{"compound": "AuIn4", "space_group": "Ccce", "system": "+1.5% biaxial strain in the (001) plane", "method": "MACE-MPA-0 (machine-learned potential)", "average volume per atom [Å3/atom]": 26.0}
{"compound": "ScYO3", "space_group": "R3c, no. 161", "method": "DFT (PBE)", "D_calc [g/cm^3]": 4.600, "mean NN distance [angstrom]": 2.112, "a-axis length [angstrom]": 5.591, "c lattice constant [angstrom]": 14.55, "⟨d_NN⟩ (Y site, 6-fold coordination) [angstrom]": 2.303, "measured": "ScYO3 (perovskite, Pnma): density 4.931 g/cm³ (from unit-cell volume)"}
{"compound": "HfV", "space_group": "P-6m2, no. 187", "system": "at 20 GPa", "method": "DFT (PBEsol)", "net spin moment [μ_B/atom]": 0.00}
{"compound": "Rb3Mn2VO8", "space_group": "P-3m1, no. 164", "method": "r2SCAN meta-GGA", "maximum local spin moment [μB]": 2.560}
{"compound": "ordered Sn0.375Si0.625", "space_group": "P3m1, no. 156", "method": "PET-OMAD-S (machine-learned potential)", "remark": "without LO-TO splitting", "highest-frequency Γ mode without LO–TO splitting [cm-1]": 434}
{"compound": "Li2SnWTe6", "space_group": "R3, no. 146", "method": "DFT (PBE)", "density of states within about 0.2 eV of the Fermi energy [states/eV per atom]": 0.480}
{"compound": "ordered Cd0.5Zn0.5S", "space_group": "P3m1, no. 156", "method": "GLLB-SC", "effective mass of electrons [m₀]": 0.18}
{"compound": "C14 Laves phase NbFe2", "space_group": "P63/mmc, no. 194", "method": "DFT (PBEsol)", "remark": "doubtful", "density of states within about 0.4 eV of the Fermi energy [states/eV per atom]": 1.292, "spin polarization near E_F [%]": 1.57, "maximum local spin moment [μB]": 0.964}
{"compound": "LiScF4", "space_group": "R-3m, no. 166", "system": "at 2.5 GPa", "method": "DFT (PBE)", "a-axis length [angstrom]": 3.690, "c lattice constant [angstrom]": 16.86, "D_calc [g/cm^3]": 3.204, "mean NN distance [angstrom]": 2.104}
{"compound": "YScN2", "space_group": "P4/mmm, no. 123", "method": "DFT (PBE)", "bulk elastic modulus [GPa]": 175}
{"compound": "MoP", "space_group": "P-6m2, no. 187", "system": "-1% biaxial strain in the (10-10) plane", "method": "DFT (PBE)", "c lattice constant [angstrom]": 3.163, "D_calc [g/cm^3]": 7.338, "mean NN distance [angstrom]": 2.446, "distance from molybdenum to the closest atom in its first coordination shell [angstrom]": 2.446, "longest Mo–X distance (X = first-shell neighbor) [angstrom]": 2.454, "relative change in the (10-10) interplanar spacing [%]": 0.814, "measured": "unstrained MoP (P-6m2): density 7.34 g/cm³; unstrained MoP (WC type, hexagonal, P-6m2): a = 3.23, c = 3.207 Å"}
{"compound": "Ga2PAs", "space_group": "P3m1", "system": "+3% shear strain between [11-20] and [1-100]", "method": "GW (G0W0@PBEsol)", "theoretical band gap [eV]": 1.39, "measured": "unstrained GaP0.5As0.5 (alloy, F-43m): band gap 2.05 eV"}
{"compound": "RuTiV2O8", "space_group": "Cm, no. 8", "system": "on the lattice of HfTiV2O8", "method": "DFT (PBE)", "net spin moment [μ_B/atom]": 0.03}
{"compound": "Li2TaSbO6", "space_group": "R3, no. 146", "system": "at 9 GPa", "method": "SevenNet-0+D3(BJ) (machine-learned potential)", "average volume per atom [Å3/atom]": 9.9}
{"compound": "WMoS2Se2", "space_group": "P-6m2, no. 187", "system": "-1.5% biaxial strain in the (0001) plane", "method": "PBE+D3(BJ)", "lowest zone-centre optic mode frequency (negative when imaginary) [cm-1]": 32.95}
{"compound": "LiMg14Ga", "space_group": "Amm2, no. 38", "method": "DFT (PBEsol)", "average volume per atom [Å3/atom]": 21.6}
{"compound": "MoHfS4", "space_group": "Cmmm, no. 65", "method": "PET-OMAD-S (machine-learned potential)", "average volume per atom [Å3/atom]": 19.9}
{"compound": "Ge2N2O", "space_group": "Cmc21, no. 36", "method": "DFT (PBEsol)", "lowest zone-centre optic mode frequency (negative when imaginary) [cm-1]": 135.2, "ε_∞ (isotropic average)": 4.105, "static refractive index n(0) averaged over directions": 2.026, "measured": "Ge2N2O (phase not stated): refractive index 1.8 (film, GeO2 layer nitrided by long ammonia anneal)"}
{"compound": "KLaTi2O6", "space_group": "Fm-3m, no. 225", "method": "SevenNet-l3i5 (machine-learned potential)", "E_form [eV/atom]": -3.00}
{"compound": "ordered K0.5Li0.5Te", "space_group": "P63/mmc, no. 194", "system": "at 3 GPa", "method": "PW91", "lowest zone-centre optic mode frequency (negative when imaginary) [cm-1]": -39.23}
{"compound": "Cu3CSe", "space_group": "Amm2, no. 38", "method": "PET-MAD-S 1.6 (machine-learned potential)", "remark": "without LO-TO splitting", "highest-frequency Γ mode without LO–TO splitting [cm-1]": 583}
{"compound": "AuO2", "space_group": "Cmcm", "method": "r²SCAN+rVV10", "remark": "doubtful: it includes the strain energy of another functional's geometry", "E_form [eV/atom]": 0.19}
{"compound": "NbAs", "space_group": "I41md", "method": "MACE-MPA-0 (machine-learned potential)", "second-order elastic constant C44 [GPa]": 93.51}
{"compound": "TiIn2", "space_group": "I4/mmm, no. 139", "method": "DFT (PBEsol)", "mean Fermi speed [10⁵ m/s]": 3.797, "unscreened plasma energy averaged over polarisation directions [eV]": 3.277, "free-carrier plasma energy in the ab plane [eV]": 3.546, "intraband plasma frequency ω_p (E ∥ c) [eV]": 2.662, "direction-averaged resistivity scaling figure of merit (ρ_0λ) [10⁻¹⁶ Ω m²]": 23.30, "in-plane ρλ product [10⁻¹⁶ Ω m²]": 21.37}